DFT results

## bare Pt(111) surface, one impact of a neutral 6.8 eV Xe atom, incidence angle 45° from the surface normal, impact parameters 1.61 and 0.84 Å to two top-layer Pt atoms, slab at 0 K, depth measured from the topmost host atom, positive inward
r2SCAN molecular dynamics results
remark: one trajectory, not a mean
projectile depth position (t = 1.3 fs): -4.34 Å
projectile depth position (t = 24 fs): -3.83 Å
projectile depth position (t = 44.4 fs): -3.37 Å
projectile depth position (t = 64.9 fs): -2.91 Å
projectile depth position (t = 85.6 fs): -2.46 Å
projectile depth position (t = 108.6 fs): -2.10 Å

## Cl-terminated Si(100)-(2×1) (one Cl per dimer atom), one impact of a neutral 25 eV Ar atom, incident along the normal, on a line that passes 0.51 Å from Cl 1.9 Å above the top and 0.27 Å from Si at the top, slab at 0 K, depths below the host's highest atom, negative above it
r2SCAN molecular dynamics results
remark: one trajectory, not a mean
projectile depth position (t = 45.9 fs): -2.78 Å
projectile depth position (t = 63.7 fs): -2.64 Å
projectile depth position (t = 87.9 fs): -2.59 Å
projectile depth position (t = 116 fs): -2.65 Å
projectile depth position (t = 200 fs): -3.39 Å
projectile depth position (t = 242 fs): -3.86 Å

## bare monoclinic HfO2(-111), one impact of a neutral 25 eV Cl atom, incident along the normal, on a line that passes 0.80 Å from O 1.2 Å below the top and 1.59 Å from Hf 1.2 Å below the top, slab at 0 K, depths below the host's highest atom, negative above it
r2SCAN molecular dynamics results
remark: one trajectory, not a mean
projectile depth position (t = 31.2 fs): 0.39 Å
projectile depth position (t = 40.4 fs): 0.76 Å
projectile depth position (t = 90.2 fs): 0.63 Å
projectile depth position (t = 116.6 fs): 0.08 Å
projectile depth position (t = 140.2 fs): -0.49 Å
projectile depth position (t = 203.8 fs): -1.06 Å

## bare W(100) surface, one impact of a neutral 15 eV He atom, normal incidence, impact parameters 0.90 Å to top-layer W and 1.31 Å to W at depth 1.5 Å, slab at 0 K, depth measured from the topmost host atom, positive inward
r2SCAN molecular dynamics results
remark: one trajectory, not a mean
projectile depth position (t = 13.7 fs): -0.49 Å
projectile depth position (t = 16.7 fs): -0.38 Å
projectile depth position (t = 22.5 fs): -0.51 Å
projectile depth position (t = 28.3 fs): -1.11 Å
projectile depth position (t = 36 fs): -2.56 Å
projectile depth position (t = 41 fs): -3.54 Å